Calculations on lithium palladium gallium fluoride (LiPdGaF6) in P-31c ((0001) biaxial strain, ε_∥ = +2%, ε_⊥ = 0) with r2SCAN yield an electronic density of states near the Fermi level (within about 0.4 eV) of 0.568 states/eV per atom, an energy difference ΔE with respect to the unstrained lattice of 4.385 meV per atom and a mean in-plane stress (negative in compression) of 3.723 GPa.